Computed values

Compound; Space group; System; Method; Result
hexagonal MoWSe2S2; P-6m2; neutral Se on the W site (Se_W), 24-atom supercell; HSE; calculated E_LUMO − E_HOMO 0.623 eV
B3 AlSb; -; neutral Cu in an interstitial position (Cu_i), 32-atom supercell; GGA-PBEsol; calculated E_LUMO − E_HOMO 0.000 eV
trigonal ordered Si0.25Ge0.75; P3m1; Bi substitutional on Si (Bi_Si) (site 2 of 2), -0.75% equibiaxial strain parallel to (0001), Bi doping level 25%; PBE+rVV10L; calculated E_LUMO − E_HOMO 0.000 eV
Mg4S3Te; Pm; Bi substituting for Te (site 2 of 2), 1 in 4; r2SCAN+D3(BJ)-ATM; calculated E_LUMO − E_HOMO 0.000 eV
In4GaP2Sb3; Cm; neutral In-on-P antisite (next to 1 Ga and 3 In), 30-atom cell; PBE+D3(BJ); calculated E_LUMO − E_HOMO 0.000 eV
trigonal ordered Zr0.5Ti0.5S2; P-3m1; As substitutional on S (As_S) (next to 3 Ti), +1% equibiaxial strain parallel to (0001), As doping level 25%; r²SCAN; calculated E_LUMO − E_HOMO 0.000 eV
NbSbO5; Cc; neutral Nb vacancy, 28-atom cell; PBE0@PBE; "calculated E_LUMO − E_HOMO 2.209 eV; net magnetic moment of the simulation cell (spin only) 5 μ_B; maximum spin magnetic moment on a single atom 0.878 μ_B"
cubic ordered InSb0.75As0.25; P-43m; Sn substitutional on In (Sn_In), dopant: Sn, 25%; rev-vdW-DF2; calculated E_LUMO − E_HOMO 0.000 eV
tetragonal Ca2AsH; P4/mmm; Ge substitutional on As (Ge_As), 1 out of 8; r²SCAN; calculated E_LUMO − E_HOMO 0.000 eV
tetragonal Ta2Se8I; I422; -; LDA; calculated E_LUMO − E_HOMO 0.000 eV
GeSiC2; P3m1; neutral C vacancy (next to 4 Ge), 32-atom cell; BLYP; calculated E_LUMO − E_HOMO 0.000 eV
rhombohedral Ga3P3H2; R3m; Te substitutional on P (Te_P) (site 3 of 3), 1 out of 12; LDA; calculated E_LUMO − E_HOMO 0.000 eV